{"formula": "Tl5In3Zr2Te8", "sg": "P1", "xc": "HSE06", "remark": "doubtful: it includes the strain energy of another functional's geometry", "mixing enthalpy with respect to C2/m Tl4ZrTe4 and C2/m In4ZrTe4 [meV atom⁻¹]": -4.297}